First-principles data

r2SCAN gives hexagonal Al₃PtRh₂Zr₃ (space group P-62m, No. 189) a n(Zr 4d) per atom summed over filled states of 2.9, a DOS-weighted average of E − E_F over occupied Zr 4d states of -2.49 eV, a n(Rh 4d) per atom summed over filled states of 8.3, a DOS-weighted average of E − E_F over occupied Rh 4d states of -3.07 eV, a n(Pt 5d) per atom summed over filled states of 9.0 and a DOS-weighted average of E − E_F over occupied Pt 5d states of -4.41 eV. r2SCAN+rVV10 gives Tl2UCl5F (space group Cm) a n(U 5f) per atom summed over filled states of 2.8, an occupied U 5f band center relative to the valence band maximum of -1.04 eV, a n(Cl 3p) per atom summed over filled states of 5.3, an occupied Cl 3p band center relative to the valence band maximum of -3.41 eV, a n(F 2p) per atom summed over filled states of 5.4 and an occupied F 2p band center relative to the valence band maximum of -5.75 eV. r2SCAN+rVV10 gives monoclinic BiRb₃Sb₂Sn (space group Cm, No. 8) a n(Sb 5p) per atom summed over filled states of 3.6 and a DOS-weighted average of E − E_F over occupied Sb 5p states of -2.73 eV. r2SCAN+rVV10 predicts that Rb3Tl2NpSe6 (space group C2/m) has a n(Np 5f) per atom summed over filled states of 3.9, a DOS-weighted average of E − E_F over occupied Np 5f states of -1.28 eV, a n(Se 4p) per atom summed over filled states of 4.7 and a DOS-weighted average of E − E_F over occupied Se 4p states of -2.12 eV. r2SCAN predicts that tetragonal CeIr₂Sn₂ (space group P4/nmm, No. 129) has a n(Sn 5s) per atom summed over filled states of 1.3, a DOS-weighted average of E − E_F over occupied Sn 5s states of -8.13 eV, a n(Sn 5p) per atom summed over filled states of 2.6 and a DOS-weighted average of E − E_F over occupied Sn 5p states of -3.54 eV. r2SCAN+U gives monoclinic Ba₂O₆WY (space group C2/m, No. 12) a n(O 2p) per atom summed over filled states of 5.0 and an occupied O 2p band center relative to the valence band maximum of -4.08 eV. r2SCAN predicts that orthorhombic Ge₄HfY (space group Amm2, No. 38) has a n(Y 4d) per atom summed over filled states of 2.2, a DOS-weighted average of E − E_F over occupied Y 4d states of -2.57 eV, a n(Hf 5d) per atom summed over filled states of 3.2, a DOS-weighted average of E − E_F over occupied Hf 5d states of -2.74 eV, a n(Ge 4s) per atom summed over filled states of 1.4 and a DOS-weighted average of E − E_F over occupied Ge 4s states of -8.57 eV. r2SCAN+rVV10 predicts that K3Y2USe6 (space group C2/m) has a n(K 3p) per atom summed over filled states of 6.0, an occupied K 3p band center relative to the valence band maximum of -15.05 eV, a n(Y 4d) per atom summed over filled states of 1.7, a n(U 6d) per atom summed over filled states of 1.9, a n(U 5f) per atom summed over filled states of 3.2 and an occupied U 5f band center relative to the valence band maximum of -0.19 eV. r2SCAN+rVV10 predicts that cubic AsBa₂ (space group Fm-3m, No. 225) has a n(Ba 5p) per atom summed over filled states of 6.0, a DOS-weighted average of E − E_F over occupied Ba 5p states of -14.71 eV, a n(As 4s) per atom summed over filled states of 1.8, a DOS-weighted average of E − E_F over occupied As 4s states of -10.34 eV, a n(As 4p) per atom summed over filled states of 4.9 and a DOS-weighted average of E − E_F over occupied As 4p states of -2.47 eV. r2SCAN gives hexagonal ErPtSn (space group P-62m, No. 189) a n(Er 5d) per atom summed over filled states of 2.1, a DOS-weighted average of E − E_F over occupied Er 5d states of -2.95 eV, a n(Pt 5d) per atom summed over filled states of 9.0, a DOS-weighted average of E − E_F over occupied Pt 5d states of -3.82 eV, a n(Sn 5s) per atom summed over filled states of 1.3 and a DOS-weighted average of E − E_F over occupied Sn 5s states of -8.14 eV. r2SCAN gives orthorhombic La₃Pt₂Si₄Zn₂ (space group Immm, No. 71) a n(Zn 3d) per atom summed over filled states of 9.9, a DOS-weighted average of E − E_F over occupied Zn 3d states of -7.74 eV, a n(Si 3p) per atom summed over filled states of 3.2 and a DOS-weighted average of E − E_F over occupied Si 3p states of -2.95 eV. r2SCAN predicts that orthorhombic B₂C₂Sc (space group Pbam, No. 55) has a n(Sc 3d) per atom summed over filled states of 1.7, a DOS-weighted average of E − E_F over occupied Sc 3d states of -3.55 eV, a n(B 2p) per atom summed over filled states of 2.4, a DOS-weighted average of E − E_F over occupied B 2p states of -5.72 eV, a n(C 2p) per atom summed over filled states of 3.3 and a DOS-weighted average of E − E_F over occupied C 2p states of -5.27 eV. r2SCAN+U predicts that monoclinic Cu₂Ge₃O₈ (space group C2/m, No. 12) has a n(Cu 3d) per atom summed over filled states of 9.2, an occupied Cu 3d band center relative to the valence band maximum of -3.18 eV, a n(Ge 4s) per atom summed over filled states of 0.6, an occupied Ge 4s band center relative to the valence band maximum of -7.84 eV, a n(Ge 4p) per atom summed over filled states of 0.9 and an occupied Ge 4p band center relative to the valence band maximum of -4.79 eV. r2SCAN+rVV10 gives K2CuP (space group Cmcm) a n(K 3p) per atom summed over filled states of 6.0, an occupied K 3p band center relative to the valence band maximum of -14.86 eV, a n(Cu 3d) per atom summed over filled states of 9.8, an occupied Cu 3d band center relative to the valence band maximum of -2.17 eV, a n(P 3p) per atom summed over filled states of 4.7 and an occupied P 3p band center relative to the valence band maximum of -1.72 eV. r2SCAN+rVV10 gives C12H14N2S6 (space group P-1) a n(S 3p) per atom summed over filled states of 4.0 and an occupied S 3p band center relative to the valence band maximum of -2.56 eV. r2SCAN+U gives SrAg2CrF8 (space group P2/m) a n(Ag 4d) per atom summed over filled states of 9.6, a DOS-weighted average of E − E_F over occupied Ag 4d states of -1.82 eV, a n(Cr 3d) per atom summed over filled states of 3.8, a DOS-weighted average of E − E_F over occupied Cr 3d states of -2.41 eV, a n(F 2p) per atom summed over filled states of 5.7 and a DOS-weighted average of E − E_F over occupied F 2p states of -3.89 eV. r2SCAN gives hexagonal Ge₆Ni₆Zr (space group P6/mmm, No. 191) a n(Ge 4p) per atom summed over filled states of 2.9 and a DOS-weighted average of E − E_F over occupied Ge 4p states of -4.36 eV. r2SCAN predicts that Ba2PtInO6 (space group R-3m) has a n(Ba 5p) per atom summed over filled states of 5.9, a DOS-weighted average of E − E_F over occupied Ba 5p states of -11.37 eV, a n(Pt 5d) per atom summed over filled states of 7.3, a DOS-weighted average of E − E_F over occupied Pt 5d states of -4.42 eV, a n(In 5s) per atom summed over filled states of 0.5 and a DOS-weighted average of E − E_F over occupied In 5s states of -5.77 eV. r2SCAN predicts that orthorhombic Ba₄GaPt₃ (space group Pmm2, No. 25) has a n(Ba 5p) per atom summed over filled states of 6.0, a DOS-weighted average of E − E_F over occupied Ba 5p states of -13.92 eV, a n(Pt 5d) per atom summed over filled states of 9.4, a DOS-weighted average of E − E_F over occupied Pt 5d states of -2.71 eV, a n(Ga 4s) per atom summed over filled states of 1.6 and a DOS-weighted average of E − E_F over occupied Ga 4s states of -6.13 eV. r2SCAN predicts that monoclinic C₂LaO₆Rb (space group C2/c, No. 15) has a n(C 2p) per atom summed over filled states of 1.4, an occupied C 2p band center relative to the valence band maximum of -5.72 eV, a n(O 2p) per atom summed over filled states of 4.7 and an occupied O 2p band center relative to the valence band maximum of -2.89 eV. r2SCAN gives V7Ru (space group Im-3m) a n(V 3d) per atom summed over filled states of 4.0, a DOS-weighted average of E − E_F over occupied V 3d states of -1.44 eV, a n(Ru 4d) per atom summed over filled states of 7.3 and a DOS-weighted average of E − E_F over occupied Ru 4d states of -3.16 eV. r2SCAN gives tetragonal AlGe₂MgMn₂ (space group P4mm, No. 99) a n(Mn 3d) per atom summed over filled states of 5.7, a DOS-weighted average of E − E_F over occupied Mn 3d states of -3.12 eV, a n(Al 3p) per atom summed over filled states of 2.0, a DOS-weighted average of E − E_F over occupied Al 3p states of -4.81 eV, a n(Ge 4s) per atom summed over filled states of 1.5 and a DOS-weighted average of E − E_F over occupied Ge 4s states of -9.21 eV. r2SCAN predicts that tetragonal Cr₅P₃ (space group I4/mcm, No. 140) has a n(Cr 3d) per atom summed over filled states of 5.3, a DOS-weighted average of E − E_F over occupied Cr 3d states of -2.42 eV, a n(P 3p) per atom summed over filled states of 3.6 and a DOS-weighted average of E − E_F over occupied P 3p states of -5.34 eV. r2SCAN predicts that rhombohedral Au₃Ir₃La₈N (space group R-3m, No. 166) has a n(La 5d) per atom summed over filled states of 2.0, a DOS-weighted average of E − E_F over occupied La 5d states of -2.57 eV, a n(La 4f) per atom summed over filled states of 0.2, a DOS-weighted average of E − E_F over occupied La 4f states of -2.32 eV, a n(Ir 5d) per atom summed over filled states of 8.0 and a DOS-weighted average of E − E_F over occupied Ir 5d states of -2.72 eV. r2SCAN predicts that cubic AlMg₇ (space group Fm-3m, No. 225) has a n(Al 3p) per atom summed over filled states of 3.4 and a DOS-weighted average of E − E_F over occupied Al 3p states of -2.57 eV. r2SCAN gives Cu3Au2Al2 (space group C2/m) a n(Cu 3d) per atom summed over filled states of 9.8, a DOS-weighted average of E − E_F over occupied Cu 3d states of -3.05 eV, a n(Au 5d) per atom summed over filled states of 9.6, a DOS-weighted average of E − E_F over occupied Au 5d states of -5.88 eV, a n(Al 3p) per atom summed over filled states of 2.5 and a DOS-weighted average of E − E_F over occupied Al 3p states of -4.62 eV. r2SCAN gives tetragonal ordered Zr₃In₀.₂₅Al₀.₇₅ (space group P4/mmm, No. 123) a n(Al 3p) per atom summed over filled states of 2.4 and a DOS-weighted average of E − E_F over occupied Al 3p states of -2.26 eV. r2SCAN+U predicts that monoclinic BaO₉V₄ (space group P2/c, No. 13) has a n(Ba 5p) per atom summed over filled states of 5.9, an occupied Ba 5p band center relative to the valence band maximum of -12.08 eV, a n(V 3d) per atom summed over filled states of 3.0, an occupied V 3d band center relative to the valence band maximum of -3.75 eV, a n(O 2p) per atom summed over filled states of 4.9 and an occupied O 2p band center relative to the valence band maximum of -4.12 eV. r2SCAN+rVV10 predicts that monoclinic C₁₁H₁₃ClN₂O₂ (space group P2₁, No. 4) has a n(C 2p) per atom summed over filled states of 2.7, an occupied C 2p band center relative to the valence band maximum of -5.13 eV, a n(H 1s) per atom summed over filled states of 0.6, an occupied H 1s band center relative to the valence band maximum of -6.55 eV, a n(O 2p) per atom summed over filled states of 4.6 and an occupied O 2p band center relative to the valence band maximum of -4.66 eV. r2SCAN gives Na2UTe2O10 (space group C2/m) a n(U 6d) per atom summed over filled states of 1.7, an occupied U 6d band center relative to the valence band maximum of -3.40 eV, a n(U 5f) per atom summed over filled states of 2.6, an occupied U 5f band center relative to the valence band maximum of -1.84 eV, a n(Te 5s) per atom summed over filled states of 0.7 and an occupied Te 5s band center relative to the valence band maximum of -9.32 eV. r2SCAN gives orthorhombic Au₄Ca₃In₄ (space group Immm, No. 71) a n(Au 5d) per atom summed over filled states of 9.7, a DOS-weighted average of E − E_F over occupied Au 5d states of -4.96 eV, a n(In 5s) per atom summed over filled states of 1.4, a DOS-weighted average of E − E_F over occupied In 5s states of -5.64 eV, a n(In 5p) per atom summed over filled states of 2.5 and a DOS-weighted average of E − E_F over occupied In 5p states of -2.97 eV. r2SCAN predicts that Sr2Ac3PaN6 (space group C2/m) has a n(Ac 6d) per atom summed over filled states of 1.5, an occupied Ac 6d band center relative to the valence band maximum of -1.93 eV, a n(Ac 5f) per atom summed over filled states of 0.5, an occupied Ac 5f band center relative to the valence band maximum of -2.21 eV, a n(Pa 6d) per atom summed over filled states of 2.2 and an occupied Pa 6d band center relative to the valence band maximum of -2.23 eV.